DFT results

Al(CH3CH(CH2)CH3)3 adsorbed on Al/Ni-terminated NiAl(110) precovered with 3.0 (Cp) per nm², 1.64 nm² cell by r2SCAN+rVV10//rev-vdW-DF2 (remark: the same calculation in rev-vdW-DF2 missed its lab check on clean surfaces; it may split as it lands) => adsorption energy E_ads (negative = bound) -1.15 eV